Formula; Symmetry; Theory; Powder SHG coefficient [pm/V]; Maximum SHG coefficient d for parallel pump and harmonic polarizations [pm/V]; Miller's rule coefficient Δ [pm/V]
tetragonal Al2TeS2; I41md, tetragonal; r2SCAN meta-GGA; 1.21; 1.33; 0.016